Calculated properties

Formula, System, Theory, Remark, Bond length Al-C [Å], Shortest bond length Al-O (to the surface) [Å], Longest bond length Al-O (to the surface) [Å], Height above the adsorbate-free surface's top heavy atom [Å]
"hydroxylated wurtzite ZnO(10-10), with 3.0 terminal OH, 3.0 bridging OH and 3.0 H2O per nm²", "Al atom (in C2H6Al; bonded to 2 C, and to 2 O of the surface) of the adsorbed product of the step O-H* + AlMe3 → O-AlMe2* + CH4, coverage 0.75 per nm²", r2SCAN+rVV10, the product may have lower forms, 1.96, 1.80, 1.88, 1.2